Calculated properties

compound  system  method  remark  QTAIM charge of the reacting Sn atom in the transition state [e]  QTAIM charge of the reacting O atom in the transition state [e]
bare (110) surface of rutile SnO2  etch step Cl2(g) → Cl (on 1 O) + Cl (on 1 Sn) (Cl2 breaking its Cl-Cl bond), 1.29 nm² supercell  r²SCAN+rVV10  sensitive to the slab's thickness; charges from the smooth valence density  2.51  -1.07